Calculations on Sr4Zr3TiO12 in P-1 with HSE06 yield a total magnetic moment per atom of 0.00 μB/atom.